{"compound": "non-crystalline InGaZnO4", "system": "In atom (bonded to 6 O; to 5 O without the defect; 3.64 Å from the defect) at interstitial H (charge +1; as a hydroxyl; nearest metals Zn at 2.3 Å, Zn at 2.3 Å, Zn at 2.5 Å, In at 2.6 Å and Ga at 2.9 Å)", "method": "r²SCAN", "remark": "not checked against measurements; a learned potential made the glass; without the cell's charged background, about 0.2 eV higher per unit of positive charge; with the core hole its sign may differ", "initial-state In 1s binding-energy shift (relative to its element's mean in the defect-free film) [eV]": 0.41, "initial-state In 1s binding-energy shift (relative to the same atom without the defect) [eV]": 0.11}
{"compound": "tetragonal Mg2Rh5GeB2", "space_group": "P4/mbm", "system": "crystal structure from r2SCAN", "method": "HSE06 + Boltzmann transport with a constant mean free path", "remark": "not checked against measurements", "transverse orbital magnetoresistance Δρ/ρ (averaged over three axes, with field times mean free path at 100 T nm) [%]": 4.3, "transverse orbital magnetoresistance Δρ/ρ (averaged over three axes, with field times mean free path at 1000 T nm) [%]": 88, "longitudinal orbital magnetoresistance Δρ/ρ (averaged over three axes, with field times mean free path at 100 T nm) [%]": 2.1, "longitudinal orbital magnetoresistance Δρ/ρ (averaged over three axes, with field times mean free path at 1000 T nm) [%]": 39}
{"compound": "a-InGaO (In:Ga = 3:1)", "system": "In atom (neighbours O at 2.17, 2.17, 2.23, 2.24, 2.27 and 2.62 Å; H at 2.00 Å; nearest metal In at 3.29 Å; 2.0 Å from the defect) at an O vacancy holding one H (charge +1; as H on metal; the missing O was bonded to 3 In; nearest metals In at 2.0 Å, In at 2.1 Å, In at 2.2 Å, In at 3.7 Å and In at 3.7 Å)", "method": "LAK ΔSCF on r2SCAN geometries", "remark": "not checked against measurements; a learned potential made the glass; without the cell's charged background, about 0.2 eV higher per unit of positive charge", "core-level In 3d binding-energy shift (relative to its element's mean in the defect-free film) [eV]": 0.33}
{"compound": "Mo(100) + 7.6 N/nm² (adsorbed on the bare surface)", "system": "surface unit cell of 0.79 nm²", "method": "r2SCAN+rVV10", "remark": "r2SCAN+rVV10's magnetism here may be an artefact", "mean Bader charge before the modification (surface Mo bonded to 1 N of the added atoms) [e]": 0.05, "mean Bader charge after the modification (surface Mo bonded to 1 N of the added atoms) [e]": 0.31, "mean length of the intact back bonds to Mo before the modification (surface Mo bonded to 1 N of the added atoms) [Å]": 2.695, "mean length of the intact back bonds to Mo after the modification (surface Mo bonded to 1 N of the added atoms) [Å]": 2.745}
{"compound": "Ga-doped polar orthorhombic Hf0.5Zr0.5O2 (Pca2₁) with Ga on 12.5% of cation sites and charge-compensating vacancies on 3.12% of O sites", "system": "single-domain (001) epitaxial film at -2% in-plane biaxial strain, single Hf14Zr14Ga4O62 SQS, 1 ∥ long axis, 3 ∥ polarization defined relative to the fluorite phase", "method": "PBEsol", "remark": "not checked against measurements", "elastic constant C44 [GPa]": 70, "elastic constant C55 [GPa]": 60, "elastic constant C66 [GPa]": 90}
{"compound": "gaseous Cu(OAc)2", "method": "PBE0-D3(BJ)", "dipole moment [D]": 0.02, "HOMO energy [eV]": -7.61, "computed HOMO-LUMO gap [eV]": 4.89, "zero-point energy [kJ/mol]": 271.0, "standard entropy at 298 K [J/(mol K)]": 431, "harmonic wavenumber of the strongest infrared band [cm-1]": 1535}
{"compound": "atomic Cl adsorbed on α-cristobalite SiO2(101) with 2.4 OSiMe3 and 2.4 OH per nm²", "system": "θ = 0.61 nm⁻²", "method": "r2SCAN+rVV10", "remark": "not checked against measurements; one of several forms of this termination; at best metastable, as a reacted form is lower in r2SCAN+rVV10", "adsorption energy (negative if bound) [eV]": -0.64, "adsorption energy (against half a free Cl2 molecule) [eV]": 0.67}
{"compound": "gaseous Be(NEt2)2", "method": "PBE0-D3(BJ)", "dipole moment [D]": 0.17, "HOMO energy [eV]": -5.96, "computed HOMO-LUMO gap [eV]": 5.76, "zero-point energy [kJ/mol]": 734.0, "standard entropy at 298 K [J/(mol K)]": 510, "harmonic wavenumber of the strongest infrared band [cm-1]": 2961}
{"compound": "Si(100)-(2×1), with one H on each dimer atom", "system": "etch step (*Si)2(*SiH)SiCl + HF(g) → (*Si)2SiClF + *SiH2 (HF breaking the Si-Si dimer bond), 1.18 nm² cell", "method": "HSE06-D3(BJ)//r2SCAN+rVV10 with a ωB97M-V cluster correction", "remark": "r2SCAN+rVV10 missed its lab check on barriers", "activation barrier (from the adsorbed state) [eV]": 1.79, "transition-state energy (relative to the separated reactants) [eV]": 1.50, "reverse barrier [eV]": 2.87}
{"compound": "wurtzite AlN containing 16.7 at.% yttrium relative to total cations", "system": "(0001) layer, -3% biaxial strain, one quasi-random Al40Y8N48 structure, lowest polarization-inversion path found with no constraint on the path, 48 formula units", "method": "HSE06 on r2SCAN+rVV10 geometries", "remark": "not checked against measurements", "switching barrier [meV per formula unit]": 59.2}
{"compound": "SnTaS2", "space_group": "P63/mmc", "system": "r2SCAN structure", "method": "r2SCAN + SOC + Boltzmann transport with a constant relaxation time", "remark": "the same calculation in r2SCAN missed its lab check on Hall coefficients for a constant mean free path; may not be converged; so anisotropic that a polycrystal's value can lie far from the mean", "ordinary weak-field Hall coefficient at 295 K (negative if electron-like) (field along a) [×10⁻¹⁰ m³/C]": 2.43, "ordinary weak-field Hall coefficient at 295 K (negative if electron-like) (field along c) [×10⁻¹⁰ m³/C]": -0.540, "ordinary weak-field Hall coefficient at 295 K (negative if electron-like) (averaged over directions) [×10⁻¹⁰ m³/C]": 1.44}
{"compound": "reaction Sc(N(CH3)2)3(g) + 3 Al(CH3)3(g) + 3 H2(g) → Al3Sc(s) + 3 HCN(g) + 12 CH4(g)", "method": "RPBE//rev-vdW-DF2", "remark": "this method missed its lab check, putting depositions too far uphill", "electronic reaction energy [eV]": -4.39, "reaction free energy with each gas at 1 bar (200 °C) [eV]": -8.60, "reaction free energy with each gas at 1 bar (300 °C) [eV]": -9.48, "reaction free energy with each gas at 1 bar (400 °C) [eV]": -10.33}
{"compound": "the aqueous equilibrium [Ga(HO2)(H2O)5]²⁺ + HO2⁻ ⇌ [Ga(HO2)2(H2O)4]⁺ + H2O", "system": "ligand, in any protonation state: peroxide", "method": "DLPNO-CCSD(T)/CBS//B3LYP-D4 plus ωB97M-V/SMD solvation with no outer waters", "remark": "the same calculation in ωB97M-V/SMD missed its lab check; the method's mean absolute error on like measurements is 9.5 log units", "log10 of the binding constant at 25 °C": 18.2}
{"compound": "a 4-atom Sn cluster on bare MgO(100)", "system": "unreacted with the surface", "method": "r2SCAN+rVV10", "remark": "this method missed its lab check; the flat form isn't level", "energy of the heaped or upright form less the flat-lying form [eV]": 1.55}
{"compound": "NH2- and NH-containing a-Si3N4 in a rearranged atomic configuration", "system": "one impact of a neutral 25 eV Ar atom, incident along the normal, on a line that passes 1.12 Å from N 4.2 Å below the top and 0.41 Å from Si 5.2 Å below the top, slab at 0 K", "method": "r2SCAN molecular dynamics", "remark": "not checked against measurements; one trajectory, not a mean; a learned potential made the glass", "number of the slab's bonds left broken": 0.00}
{"compound": "the aqueous equilibrium H3P2O7⁻ ⇌ H2P2O7²⁻ + H⁺", "system": "ligand, in any protonation state: pyrophosphate", "method": "ωB97M-V/C-PCM//B3LYP-D4 with no outer waters and a literature proton hydration energy", "remark": "the same calculation in ωB97M-V/SMD missed its lab check", "pKa at 25 °C": 2.7}